clean Cu(111) surface, SiH2I2 adsorbed, cell footprint 0.88 nm²
functional: RPBE//r2SCAN+rVV10
remark: not checked against measurements; the adsorbed molecule has a nearly broken bond
molecular adsorption energy, E(surface + molecule) − E(surface) − E(molecule): -0.59 eV

methylated amorphous SiO2 (a model of SiOCH), with 2.8 Si-CH3 and 1.4 OH per nm², RuO4 adsorbed on a full inhibitor layer of butyltrihydroxysilane (bound by Si(nBu)(OH)3 → SiC4H11O3* + H*; 2.8 per nm²), 1.45 nm² cell
functional: ωB97M-V//r2SCAN+rVV10
remark: not checked against measurements; one patch of a glass that a learned potential made; the slab may have a lower form
molecular adsorption energy, E(surface + molecule) − E(surface) − E(molecule): -0.51 eV

bare W(110), thiophene adsorbed, 1.13 nm² cell
functional: RPBE//r2SCAN+rVV10
remark: not checked against measurements
molecular adsorption energy, E(surface + molecule) − E(surface) − E(molecule): -1.32 eV

amorphous HfO2 with 6.7 OH per nm², tricarbonyl(trimethylenemethane)ruthenium adsorbed on a full inhibitor layer of trimethoxy(propyl)silane (bound by Si(nPr)(OMe)3 + H* → SiC5H13O2* + CH4O; 2.5 per nm²), 1.19 nm² cell
functional: ωB97M-V//r2SCAN+rVV10
remark: not checked against measurements; one patch of a glass that a learned potential made
molecular adsorption energy, E(surface + molecule) − E(surface) − E(molecule): -0.59 eV

amorphous Si3N4 with 4.3 NH2 and 4.3 NH per nm², (cyclopentadienyl)tris(dimethylamido)hafnium adsorbed on a full inhibitor layer of CF3COOH (bound by CF3COOH + NH2* → C2O2F3* + NH3; 3.4 per nm²), 1.16 nm² cell
functional: HSE06-D3(BJ)//r2SCAN+rVV10
remark: not checked against measurements; one patch of a glass that a learned potential made; the slab has a lower form
molecular adsorption energy, E(surface + molecule) − E(surface) − E(molecule): -0.59 eV

clean Ru(0001) surface, tetrakis(dimethylamido)titanium adsorbed, cell footprint 1.01 nm²
functional: optB88-vdW//r2SCAN+rVV10
remark: not checked against measurements; crowded by its periodic images
molecular adsorption energy, E(surface + molecule) − E(surface) − E(molecule): -2.98 eV

amorphous Al$_2$O$_3$ with 7.2 OH/nm², dicarbonyl(methylcyclopentadienyl)(nitrosyl)molybdenum adsorbed on a full inhibitor layer of (dimethylamino)trimethylsilane (bound by SiMe3(NMe2) + H* → SiC3H9* + C2H7N; 2.7 per nm²), less one molecule per cell,, cell footprint 1.11 nm²
functional: HSE06-D3(BJ)//r2SCAN+rVV10
remark: not checked against measurements; one patch of a glass that a learned potential made; the slab has a lower form
molecular adsorption energy, E(surface + molecule) − E(surface) − E(molecule): -0.92 eV